Computed values

Q: What does PET-OMAD-S (machine-learned potential) give for Ga4InAs5 (R3m)?
A: The energy of formation is -0.27 eV per atom.